Simulation summary

According to HSE, ScAl₂CON (space group No. 156) has a computed minimum direct band gap of 3.69 eV. At the r²SCAN level, LaMn₆Ge₆ (space group No. 65) shows a G of 55 GPa and an E of 131 GPa. According to r²SCAN, YPtBi (space group F-43m) has a bulk modulus K of 97 GPa. According to r²SCAN, rhombohedral LaAlO3 (space group R-3c) has a ρ of 6.51 g/cm^3, an energy relative to the most stable decomposition products of -69 meV per atom and a cohesive energy per atom of 6.83 eV atom⁻¹. When it is measured, the density is 6.51 g/cm³ (rhombohedral perovskite). According to r²SCAN+rVV10, SrSnGeO₅ (space group No. 15) has a magnetization M of 0.0 Bohr magnetons per atom. At the r²SCAN+U level, MgFeVMo₃O₁₄ (space group No. 4) shows a wavenumber of the lowest optical phonon at the Γ point of 56 1/cm. At the HSE06, with r²SCAN's spin-orbit correction level, rhombohedral YOF (space group No. 166) shows a computed bandgap of the photodiode absorber of 6.64 eV. At the HSE level, ZnIn₂SnO₆ (space group No. 73) (temperature: 300) shows a HSE06 BTE lattice thermal conductivity κL in the best-conducting direction at 300 K of 5.26 W m-1 K-1, a directionally averaged lattice thermal conductivity κL of the isotopically pure crystal at 300 K from the HSE06 phonon BTE of 5.15 W m-1 K-1, a four-phonon scattering fraction for heat-carrying phonons at 300 K (BTE, HSE06) of 8.6 %, a Λ50 at 300 K (phonon BTE, HSE06) of 58.9 nm, an a-axis lattice thermal conductivity at 300 K (BTE, HSE06) of 5.06 W m-1 K-1 and a κL along b at 300 K (BTE, HSE06) of 5.10 W m-1 K-1. At the r²SCAN+rVV10 level, Ta₂NiS₄ (space group No. 164) shows a ρ of 7.88 g/cm^3, an energy relative to the most stable decomposition products of 66 meV per atom, a cohesive energy per atom of 5.89 eV atom⁻¹ and a density of states at the Fermi energy of 0.18 per eV per atom. According to r²SCAN, PbNi₂InO₆ (space group No. 146) has a magnetization M of 0.3 Bohr magnetons per atom. At the r²SCAN+rVV10 level, Ca₆Zn₂In (space group No. 189) shows a magnetization M of 0.0 Bohr magnetons per atom. At the r²SCAN+rVV10 level, IrSbSe₄ (space group No. 14) shows a bulk modulus K of 54 GPa.